Calculated properties

Crystal & Space group & System & Functional & Remark & Result \\
\hline
YRhTeO6 & P-31c & holes & r2SCAN with spin–orbit coupling & The holes are so heavy that they may hop rather than move in bands, which the calculation assumes & peak τ-scaled power factor σS²/τ at 300 K 14 ×10¹⁰ W/(m K² s); peak τ-scaled power factor σS²/τ at 600 K 14 ×10¹⁰ W/(m K² s); peak τ-scaled power factor σS²/τ at 900 K 14 ×10¹⁰ W/(m K² s) \\
InBiS3 & P21/m & - & r2SCAN and r2SCAN+rVV10 & - & static dielectric constant 35.0 \\